Simulation summary

low-density a-InGaZnO4 (ρ = 5.24 g/cm³), In atom (bonded to 5 O; 3.44 Å from the defect) at an O vacancy (charge 0; the missing O was bonded to 3 In and 1 Zn; nearest metals In at 1.5 Å, In at 2.0 Å, Zn at 2.8 Å, In at 2.8 Å and In at 3.3 Å) | DFT (r2SCAN) (remark: such values missed their lab check, which had only other elements; a learned potential made the glass; the sign means little, as η is near 1) | nuclear quadrupole interaction constant C_Q(¹¹⁵In): 82 MHz | asymmetry parameter of the nuclear quadrupole interaction: 0.90